| compound | space group | system | method | remark | result |
|---|---|---|---|---|---|
| monoclinic Pt2S2Se4Sn | C2/m, #12 | - | hybrid DFT (HSE06) | - | computed widest gap near the Fermi level 1.044 eV; computed gap between filled and empty levels 1.044 eV |
| trigonal AgCdLaP2 | P3m1, #156 | nickel substituting for silver, sublattice concentration 1/9 | DFT-PBEsol | - | substitution energy 0.21 eV |
| Y2AgZn3Ga4 | P-4m2 | Cd substituting for Zn (4-fold site), 1 in 12 | r2SCAN+D3(BJ) | - | substitution energy 0.27 eV |
| A15 Nb3Pt | - | nickel substituting for platinum, sublattice concentration 1/8 | r2SCAN+rVV10 | - | substitution energy 1.55 eV |
| monoclinic ordered K0.4Li0.6I | C2/m, #12 | neutral lithium vacancy (4-fold site), vs. pure elements, 30 atoms/cell | DFT (r2SCAN) | - | formation energy 3.73 eV |
| monoclinic Se8Ti5 | C2/m, #12 | - | DFT (r2SCAN) | - | lattice constant a 12.04 Å; lattice constant b 7.226 Å; lattice constant c 8.623 Å |
| tetragonal AlSb4SnZr10 | I422, #97 | - | hybrid DFT (HSE06) | - | formation energy -0.80 eV/atom |
| Mo3CoNi2Si3 | Imm2 | (010) surface, 6.1 Å film | DFT (r2SCAN) | - | mean distance to the nearest neighbour 2.334 Å; distance between the film's outermost nuclei 4.354 Å; shortest distance between two atoms 2.260 Å |
| Ta4MoSe10 | Cm | Nb substituting for Ta (site 3 of 4), 1 in 12 | r2SCAN+D3(BJ) | - | lattice constant a 5.922 Å; lattice constant b 3.419 Å; lattice constant c 32.18 Å; mean distance from the doped site to its 6 nearest neighbours 2.593 Å; change in volume per atom -0.011 % |
| orthorhombic Al16Pd7W | Fmmm, #69 | close dopant pair | revTPSS | - | density of states within about 0.4 eV of the Fermi level 0.388 states/eV per atom |
| Ru2Si2Zr | - | (100)-oriented film, thickness ≈ 8 Å, indices referred to the ordered cell, Ni substituted for the outermost Ru | DFT (r2SCAN) | doubtful | work function 4.68 eV |
| orthorhombic AlFe9Ga2 | Immm, #71 | - | DFT-PBEsol | - | density of states within about 0.4 eV of the Fermi level 1.003 states/eV per atom; spin polarisation near the Fermi level -22.84 %; shear modulus (Hill average) 78.83 GPa; Young's modulus (Hill average) 209.0 GPa; highest zone-centre vibration of the computed cell 374.6 cm⁻¹; largest spin moment on one atom 2.398 μB |
| monoclinic Li2N5Ta3 | C2/m, #12 | (100) surface, film thickness 9.7 Å | DFT (r2SCAN) | - | density of states within about 0.2 eV of the Fermi level 0.145 states/eV per atom |
| hexagonal IrRhSi2Zn4 | P-6m2, #187 | - | DFT-PBEsol | - | volume 14.4 Å³/atom |
| Ti5Tl3 | Cmmm | - | optB88-vdW | doubtful: it includes the strain energy of another functional's geometry | formation energy 0.16 eV/atom |
| rhombohedral Ga7Te10 | R32, #155 | - | HSE06+SOC | - | computed widest gap near the Fermi level 1.491 eV; computed gap between filled and empty levels 1.491 eV |
| rhombohedral PTe2Ti2 | R-3m, #166 | 2D sheet, 3 ML | r2SCAN+D3(BJ) | - | mean distance to the nearest neighbour 2.592 Å; height between the outermost atoms 25.50 Å; mean spacing of the layers 9.611 Å |
| PdAu2Zn6 | C2/m | (100) surface, 12.5 Å film | DFT (LDA) | - | density of states within about 0.2 eV of the Fermi level 0.327 states/eV per atom |
| orthorhombic CaNaO4V | Cmcm, #63 | niobium substituting for vanadium, sublattice concentration 1/4 | DD-RSH-CAM | - | computed widest gap near the Fermi level 7.689 eV; computed gap between filled and empty levels 7.689 eV |
| monoclinic MoNbSe8Ti2 | Cm, #8 | neutral selenium vacancy (site 7 of 8), 24 atoms/cell | DFT-PBEsol | - | density of states within about 0.4 eV of the Fermi level 0.561 states/eV per atom; net spin moment of the cell 0.000 μB; largest spin moment on one atom 0.000 μB |
| tetragonal HfMoN | P4/nmm, #129 | selenium substituting for nitrogen, sublattice concentration 1/8 | hybrid DFT (HSE06) | - | substitution energy 4.58 eV |
| tetragonal Co2NiW | I4/mmm, #139 | - | hybrid DFT (HSE06) | - | bulk modulus 302 GPa |
| rhombohedral Al2As3Ga3N2 | R3m, #160 | (11-20) surface, film thickness 7.3 Å | hybrid DFT (HSE06) | - | computed smallest direct gap 1.881 eV |
| L12 TiIr3 | Pm-3m | In substituting for Ti, 1 in 8 | LDA (VWN) | - | density of states within about 0.4 eV of the Fermi level 0.777 states/eV per atom |
| Sr2Ag | - | (101) film, about 10 Å thick, with Ba for the outermost Sr | hybrid DFT (HSE06) | - | computed band gap 0.00 eV |
| A15 AlV3 | - | silver substituting for aluminum, 12.5% Ag doping | OFR2 | - | density of states within about 0.4 eV of the Fermi level 1.369 states/eV per atom; spin polarisation near the Fermi level -0.10 %; net spin moment of the cell 0.412 μB; largest spin moment on one atom 0.015 μB |
| orthorhombic potassium niobate (KNbO3) | Amm2, #38 | germanium substituting for niobium, sublattice concentration 1/8 | LC-ωPBE | doubtful: the run may have ended in a false, metastable or unconverged electronic or spin state | computed widest gap near the Fermi level 4.308 eV; computed gap between filled and empty levels 0.000 eV |
| cubic MoV4Zr | F-43m, #216 | neutral zirconium vacancy, 24 atoms/cell | DFT-PBEsol | - | density of states within about 0.4 eV of the Fermi level 1.371 states/eV per atom |
| V5Ge | Cmmm | (100) surface, 4.1 Å film | SG4 | - | density of states within about 0.2 eV of the Fermi level 1.266 states/eV per atom |
| rhombohedral BiCuSeTe | R-3m, #166 | 2D sheet, 2 ML | rev-vdW-DF2 | - | electron affinity 4.87 eV |
| monoclinic AlGa3In4P8 | Pm, #6 | neutral antisite indium on the gallium sublattice (site 2 of 3), vs. pure elements, 32 atoms/cell | rev-vdW-DF2 | doubtful: it includes the strain energy of another functional's geometry | formation energy 0.59 eV |
| hexagonal Rh3W | P6_3/mmc, #194 | (10-11) surface, film thickness 12.7 Å | hybrid DFT (HSE06) | - | computed band gap 0.00 eV |